In2Rh4La3 (space group C2/m); r2SCAN; interband imaginary permittivity ε″ at 0.5 eV 55; interband imaginary permittivity ε″ at 0.75 eV 38; interband imaginary permittivity ε″ at 1 eV 31; interband imaginary permittivity ε″ at 1.25 eV 26; interband imaginary permittivity ε″ at 1.5 eV 22; interband imaginary permittivity ε″ at 2 eV 18
AlMg2Ca (space group Cmcm); r2SCAN; modulus of the magnesium nuclear quadrupole coupling e²Qq/h 2.00 MHz; highest zero-field quadrupole resonance frequency of the Mg nuclei 0.548 MHz; electric field gradient V_zz at Al 0.92 ×10²¹ V/m²; Al quadrupolar asymmetry parameter η_Q 0.79; modulus of the aluminum nuclear quadrupole coupling e²Qq/h 3.26 MHz; highest zero-field quadrupole resonance frequency of the Al nuclei 0.892 MHz